Calculated properties

According to PBEsol (partly with r2SCAN force constants) + T-matrix and Boltzmann transport, the point defect Be_Sn in rutile SnO₂ (q = -2, Be relaxed off-site, no electron–phonon scattering, defect density 1e20 cm⁻³, isotropic average) (remark: the same calculation in r2SCAN missed its lab check on dopants that give free carriers; the defect's scattering is probably a little low) has a lattice thermal conductivity (T = 300 K, boundary mean free path Λ_b = 20 nm) of 7.99 W/(m K), a lattice thermal conductivity (T = 300 K, boundary mean free path Λ_b = 100 nm) of 12.3 W/(m K) and a lattice thermal conductivity (T = 300 K, boundary mean free path Λ_b = 1000 nm) of 17.3 W/(m K).